Simulation summary

Within r²SCAN, a SnZn$_{2}$GeP$_{4}$(101) slab (space group I$\bar{4}$, no. 82) (terminated by a half-occupied layer of P over Zn, P and Ge, from the bulk band edges) is found to have an electron affinity χ of 3.69 eV.
Within HSE, the (001) surface of Ba3Al4O9 (space group P-1) (ending in AlO over 2 O, from the bulk band edges) is found to have an electron affinity χ of 0.84 eV.